Simulation summary

PBE+D3(BJ) run on WSTe [P1] finished: energy difference ΔE with respect to the R3m arrangement having 40% dissimilar-atom pairs = -23.75 meV atom⁻¹